First-principles data

r2SCAN run on YThAl6 (P-6m2) finished: Fermi-level density of states g(E_F) in the presence of SOC = 0.17 per eV per atom